First-principles data

With HSE06 hybrid DFT, we obtain for RhCo3As4S4 (space group R3) a median energy of the optical transitions of 4.507 eV and an energy of mixing from RhAsS and CoAsS in the P213 structure of 10.12 meV/atom. With HSE06 hybrid DFT, we obtain for ordered Cd2Zr0.25Ti0.75O4 (space group P2) a median energy of the optical transitions of 7.994 eV. With TASK, we obtain for S_O (2-fold site) in In6TeO12 (space group R-3) (8.33% S substitution) a median energy of the optical transitions of 9.353 eV. With RS-DDH, we obtain for ordered Si0.75Ge0.25O2 (space group P-4) a median energy of the optical transitions of 17.50 eV. With evGW0@r2SCAN, we obtain for La2Bi2O4I3Br (space group I4mm) a median energy of the optical transitions of 7.503 eV. Calculations on HgAgCuSiSe2Te2 (space group Aem2) with TASK yield a median energy of the optical transitions of 4.295 eV. Calculations on FeGe2 (iron digermanide) (space group P42/mnm) with r2SCAN meta-GGA yield a median energy of the optical transitions of 3.554 eV. With HSE06 hybrid DFT, we obtain for FeOsIn6 (space group Pmn21) a median energy of the optical transitions of 3.432 eV. With AM05, we obtain for IrAsTe (space group P213) a median energy of the optical transitions of 3.410 eV. Calculations on ordered In0.2Al0.2Ga0.6Sb (space group Cm) with GW (G0W0 from r2SCAN) yield a median energy of the optical transitions of 3.970 eV. Calculations on ScBi2YO6 (space group P1) with DFT (PBEsol) yield a median energy of the optical transitions of 6.086 eV and an energy of mixing from Y3ScO6 and Bi3ScO6 in the R-3 structure of 9.112 meV/atom. With HSE06 hybrid DFT, we obtain for SnMg3STeSe2 (space group Cm) a median energy of the optical transitions of 4.791 eV and an energy of mixing from Mg3SnSSe3 and Mg3SnSTe3 in the Cm structure of 12.46 meV/atom. Calculations on GaLuO3 (space group R-3c) with HSE06 hybrid DFT yield a median energy of the optical transitions of 10.66 eV. Calculations on AlKSe2 (space group C2/c) with MN12-SX yield a median energy of the optical transitions of 6.871 eV. Calculations on pyrochlore-type scandium disilicate with OFR2 yield a median energy of the optical transitions of 9.069 eV. Calculations on SnCdAg2TeS2Se (space group Cm) with TASK yield a median energy of the optical transitions of 5.537 eV. Calculations on SnMg4S3Te2 (space group Cm) with r2SCAN meta-GGA yield a median energy of the optical transitions of 4.587 eV. Calculations on MgSbSe3 (space group R-3) with HSE06+BSE yield a median energy of the optical transitions of 4.707 eV. Calculations on AlRbSe2 (space group C2/c) with HSE06 hybrid DFT yield a median energy of the optical transitions of 7.500 eV. With HSE06 hybrid DFT, we obtain for Cd2Hg2MgZn5Se10 (space group Pm) a median energy of the optical transitions of 5.967 eV. With r2SCAN meta-GGA, we obtain for ZnCaSrS3 (space group Cmcm) a median energy of the optical transitions of 6.633 eV. With DFT (PBEsol), we obtain for InAgMg2S4 (space group Fmm2) a median energy of the optical transitions of 5.943 eV. Calculations on InCd2NaS4 (space group I-42m) with HSE06 hybrid DFT yield a median energy of the optical transitions of 6.874 eV. Calculations on ordered Ag2Si0.5Ge0.5S3 (space group Cm) with DD-r2SCANH yield a median energy of the optical transitions of 6.672 eV. Calculations on pyrochlore Lu2Ti2O7 (space group Fd-3m) with DFT (PBEsol) yield a median energy of the optical transitions of 6.873 eV. With mBJ, we obtain for ZnSn2O3 (space group Pmn21) a median energy of the optical transitions of 4.551 eV. With DFT (PBEsol), we obtain for ordered Ge1.5Si1.5N4 (space group P-6) a median energy of the optical transitions of 8.830 eV. With evGW0@PBEsol, we obtain for AgCuB2C8N8 (space group F-43m) a median energy of the optical transitions of 10.79 eV. Calculations on PbSrBaS4 (space group P21/m) with GW (G0W0 from HSE06) yield a median energy of the optical transitions of 7.237 eV. Calculations on Pb3Mg2Se3Te2 (space group Imm2) with DFT (PBEsol) yield a median energy of the optical transitions of 2.593 eV. With MVS, we obtain for ordered Ta0.5Nb0.5Se0.25S2.75 (space group Pm) a median energy of the optical transitions of 3.285 eV. With GW (G0W0 from HSE06), we obtain for Ag2SiS3 (space group Cmc21) a median energy of the optical transitions of 7.241 eV.